Within ωB97M-V/C-PCM//B3LYP-D4, the aqueous InCl2(H2O)-NHIn(OH)2(H2O) + HF + H3O⁺ reaction (In–N cleavage, InN cluster model) (3 further explicit waters, etchant at 1 mol/L, its parts already together, a path on which the metal first binds the new group) (remark: this method missed its lab check; includes the metal's uptake of water; the metal may hold too few waters; forms with a further bridge, which can be much lower, were left out) is found to have a G(reactant complex) − G(separated reactants) at 25 °C of -117.5 kJ mol⁻¹, an activation free energy from the separated reactants to the first transition state (In–F bond formation) at 25 °C of -106.0 kJ mol⁻¹, a ΔG(INT) relative to isolated reactants (bond unbroken, new metal-bound group other than H₂O, T = 25 °C) of -125.6 kJ mol⁻¹ and a ΔG‡ of the second TS (In–N scission with H transfer, 25 °C) measured from the separated reactants of -60.9 kJ mol⁻¹.
Si–O bond cleavage in SiF3-OSi(OH)3 (a cluster model of SiO2) by H3PO4 in aqueous solution (1 further explicit water, etchant at 1 mol/L, associative path) was studied in r2SCAN-D4/SMD//B3LYP-D4 (remark: this method missed its lab check), where its G(reactant complex) − G(separated reactants) at 25 °C equals 6.1 kJ mol⁻¹, its G(first intermediate, adduct) − G(separated reactants) at 25 °C equals -2.1 kJ mol⁻¹, its Gibbs energy of the Si–O bond-forming transition state (TS2) at 25 °C measured from the reactants at infinite separation equals 30.6 kJ mol⁻¹, its G(INT2, adduct) − G(separated reactants) at 25 °C equals 22.1 kJ mol⁻¹, its ΔG(INT3, adduct) vs. separated reactants at 25 °C equals 35.8 kJ mol⁻¹ and its ΔG(TS4) vs. separated reactants (Si–O cleavage, 25 °C) equals 41.4 kJ mol⁻¹.